DFT results

With LC-ωPBE-D3(BJ)/SMD//B3LYP-D4, we obtain for the aqueous cleavage of the Hf-O bond of Hf(OH)3-OTi(OH)3 (a cluster model of doped or mixed HfO2) by F⁻ (+3 explicit H₂O, c(etchant) = 1 mol/L, metal first coordinates the entering group, alternative to the most favorable path found) (remark: this method missed its lab check; the metal has fewer neighbors than in many solids, so may react far more easily than its film; the metal may hold too few waters; ωB97M-V's barriers on metals are below measured ones; forms with a further bridge, which can be much lower, were left out) a Gibbs energy barrier at 25 °C (largest rise from the reactants or any minimum reached first) of 64.1 kJ/mol.
With DLPNO-CCSD(T)/CBS//B3LYP-D4 plus ωB97M-V/SMD solvation, we obtain for the aqueous cleavage of the B-N bond of B(OH)2-NHBH2 (a cluster model of boron nitride) by water (3 further explicit waters, in pure water, associative path) (remark: this method missed its lab check; a lower path may exist) a Gibbs energy barrier at 25 °C (largest rise from the reactants or any minimum reached first) of 113.5 kJ/mol and a log10 of the Eyring rate per bond in s⁻¹ (25 °C, in pure water) of -7.1.
With ωB97M-V/SMD//B3LYP-D4, we obtain for the aqueous cleavage of the Si-O bond of Si(C(CH3)3)(OH)2-OSiH3 (a cluster model of a low-k film or a silane's monolayer) by F⁻ (3 further explicit waters, etchant at 1 mol/L, associative path) (remark: this method missed its lab check) a Gibbs energy barrier at 25 °C (largest rise from the reactants or any minimum reached first) of 83.3 kJ/mol, a log10 of the Eyring rate per bond in s⁻¹ (25 °C, 1 mol/L of etchant) of -1.8 and a log10 of the second-order Eyring rate constant per bond in L mol⁻¹ s⁻¹ (25 °C, dilute limit) of -1.8.
With r2SCAN-D4/SMD//B3LYP-D4, we obtain for the reaction Si(SiH₃)₂(OH)-SiH₃ + HF₂⁻ (Si-Si cleavage, aqueous, Si cluster model) (1 M etchant, 6 more waters treated explicitly, associative channel) (remark: this method missed its lab check) a Gibbs energy barrier at 25 °C (largest rise from the reactants or any minimum reached first) of 87.1 kJ/mol and a log10 of the Eyring rate per bond in s⁻¹ (25 °C, 1 mol/L of etchant) of -2.5.
Calculations on the aqueous cleavage of the Ge-N bond of Ge(OH)3-NHGe(OH)3 (a cluster model of the oxidised surface of a nitride of Ge) by F⁻ (3 further explicit waters, etchant at 1 mol/L, associative path) with LC-ωPBE-D3(BJ)/SMD//B3LYP-D4 (remark: this method missed its lab check) yield a Gibbs energy barrier at 25 °C (largest rise from the reactants or any minimum reached first) of 57.7 kJ/mol and a log10 of the Eyring rate per bond in s⁻¹ (25 °C, 1 mol/L of etchant) of 2.7.
Calculations on OH⁻ attack on an InCl₂(H₂O)-AsH₂ cluster representing InAs with In–As bond rupture in aqueous medium (hydrolysis in 1 M etchant with 3 extra explicit solvent waters) with ωB97M-V/C-PCM//B3LYP-D4 (remark: this method missed its lab check; the metal has fewer neighbors than in many solids, so may react far more easily than its film; the metal may hold too few waters; ωB97M-V's barriers on metals are below measured ones) yield a Gibbs energy barrier at 25 °C (largest rise from the reactants or any minimum reached first) of 116.9 kJ/mol and a log10 of the Eyring rate per bond in s⁻¹ (25 °C, 1 mol/L of etchant) of -7.7.
With r2SCAN-D4/SMD//B3LYP-D4, we obtain for the aqueous cleavage of the Si-N bond of Si(NHSiH3)(OH)2-NHSiH3 (a cluster model of silicon nitride) by OH⁻ (3 further explicit waters, etchant at 1 mol/L, associative path) (remark: this method missed its lab check; ωB97M-V's Si-N barriers are far below those from measured etch rates) a Gibbs energy barrier at 25 °C (largest rise from the reactants or any minimum reached first) of 64.8 kJ/mol and a log10 of the Eyring rate per bond in s⁻¹ (25 °C, 1 mol/L of etchant) of 1.4.
With ωB97M-V/C-PCM//B3LYP-D4, we obtain for the aqueous cleavage of the Hf-N bond of Hf(NH2)3-NHHf(NH2)3 (a cluster model of a nitrogen-rich nitride of Hf) by OH⁻ (hydrolysis in 1 M etchant with 3 extra explicit solvent waters) (remark: this method missed its lab check; the metal has fewer neighbors than in many solids, so may react far more easily than its film; the metal may hold too few waters; ωB97M-V's barriers on metals are below measured ones; forms with a further bridge, which can be much lower, were left out) a Gibbs energy barrier at 25 °C (largest rise from the reactants or any minimum reached first) of 53.7 kJ/mol and a log10 of the Eyring rate per bond in s⁻¹ (25 °C, 1 mol/L of etchant) of 3.4.
With ωB97M-V/SMD//B3LYP-D4, we obtain for the aqueous oxidation of the Si-Si bond of Si(SiH3)F2-SiH3 (a cluster model of silicon) by HOCl (3 further explicit waters, etchant at 1 mol/L, multistep oxidation) (remark: this method missed its lab check) a Gibbs energy barrier at 25 °C (largest rise from the reactants or any minimum reached first) of 63.3 kJ/mol, a log10 of the Eyring rate per bond in s⁻¹ (25 °C, 1 mol/L of etchant) of 1.7 and a log10 of the second-order Eyring rate constant per bond in L mol⁻¹ s⁻¹ (25 °C, dilute limit) of 1.7.
Calculations on the aqueous cleavage of the Si-Si bond of SiH(OSiH3)2-SiH3 (a cluster model of silicon's native oxide) by HF (1 M etchant, 3 more waters treated explicitly, associative channel) with r2SCAN-D4/SMD//B3LYP-D4 (remark: this method missed its lab check) yield a Gibbs energy barrier at 25 °C (largest rise from the reactants or any minimum reached first) of 83.9 kJ/mol and a log10 of the Eyring rate per bond in s⁻¹ (25 °C, 1 mol/L of etchant) of -1.9.
Calculations on Ge–O bond cleavage in Ge(OH)₃-OGeH₃ (a cluster model of GeO₂) by HCl in aqueous solution (3 extra explicit H2O, [preassociated etchant] = 1 M, associative mechanism) with ωB97M-V/C-PCM//B3LYP-D4 (remark: this method missed its lab check) yield a Gibbs energy barrier at 25 °C (largest rise from the reactants or any minimum reached first) of 24.6 kJ/mol and a log10 of the Eyring rate per bond in s⁻¹ (25 °C, 1 mol/L of preassociated etchant) of 8.5.
Calculations on the aqueous cleavage of the Ge-O bond of Ge(OH)3-OSiH3 (a cluster model of SiGe's oxide) by two HF (3 more waters included explicitly, 1 mol dm⁻³ etchant with its components already associated, proceeds associatively, not by the lowest path found) with ωB97M-V/C-PCM//B3LYP-D4 (remark: this method missed its lab check) yield a Gibbs energy barrier at 25 °C (largest rise from the reactants or any minimum reached first) of 44.6 kJ/mol.
With ωB97M-V/SMD//B3LYP-D4, we obtain for Si–Si bond rupture in aqueous medium with F⁻ as the etching species (silicon represented by the cluster Si(OH)₃–SiH₃) (1 M etchant, 4 more waters treated explicitly, associative channel) (remark: this method missed its lab check) a Gibbs energy barrier at 25 °C (largest rise from the reactants or any minimum reached first) of 41.1 kJ/mol, a log10 of the Eyring rate per bond in s⁻¹ (25 °C, 1 mol/L of etchant) of 5.6 and a log10 of the second-order Eyring rate constant per bond in L mol⁻¹ s⁻¹ (25 °C, dilute limit) of 5.6.
Calculations on the aqueous cleavage of the Y-O bond of Y(OH)F(H2O)-OY(OH)2(H2O) (a cluster model of Y2O3) by H2O2 (keeping its O-O bond) (3 further explicit waters, etchant at 1 mol/L, a path on which the metal first binds the new group) with ωB97M-V/SMD//B3LYP-D4 (remark: this method missed its lab check; the metal has fewer neighbors than in many solids, so may react far more easily than its film; the metal may hold too few waters; ωB97M-V's barriers on metals are below measured ones; forms with a further bridge, which can be much lower, were left out) yield a Gibbs energy barrier at 25 °C (largest rise from the reactants or any minimum reached first) of 42.0 kJ/mol and a log10 of the Eyring rate per bond in s⁻¹ (25 °C, 1 mol/L of etchant) of 5.4.
With r2SCAN-D4/SMD//B3LYP-D4, we obtain for the Ge(GeH₃)₃-GeH₃ + HF reaction in water (Ge-Ge cleavage, Ge cluster model) (explicit solvation by 3 extra waters, 1 molar etchant, direct channel, not via an adduct) (remark: this method missed its lab check; ωB97M-V's barriers for Ge and SiGe are far above those from measured etch rates) a Gibbs energy barrier at 25 °C (largest rise from the reactants or any minimum reached first) of 171.6 kJ/mol and a log10 of the Eyring rate per bond in s⁻¹ (25 °C, 1 mol/L of etchant) of -17.3.
With LC-ωPBE-D3(BJ)/SMD//B3LYP-D4, we obtain for F⁻-mediated splitting of Si(OSiH₃)₂(OH)-OSiH₃ (SiO₂ model cluster) at its Si–O bond under aqueous conditions (1 M etchant, 3 more waters treated explicitly, associative channel) (remark: this method missed its lab check) a Gibbs energy barrier at 25 °C (largest rise from the reactants or any minimum reached first) of 84.8 kJ/mol and a log10 of the Eyring rate per bond in s⁻¹ (25 °C, 1 mol/L of etchant) of -2.1.